Simulation summary

With DFT-HSE06, we obtain for Ir on Hf's site in monoclinic HfO2 (P21/c) (net spin 1 μB at charge -4 and 0 μB at charge -5, in a metastable form at charge -5) (remark: one charge is never the lowest (negative U); an unsure charge correction; such values missed their lab check) a structural relaxation energy of the q = -4 state from the atomic positions of the q = -5 state of 1.33 eV, a Huang-Rhys parameter for charge state -4, from the relaxed geometry of charge state -5 of 54, an effective vibrational energy ħΩ of the charge -4 state along the -4/-5 configuration coordinate of 21 meV, a structural relaxation energy of the q = -5 state from the atomic positions of the q = -4 state of 1.23 eV, a Huang-Rhys parameter for charge state -5, from the relaxed geometry of charge state -4 of 48 and an effective vibrational energy ħΩ of the charge -5 state along the -4/-5 configuration coordinate of 21 meV.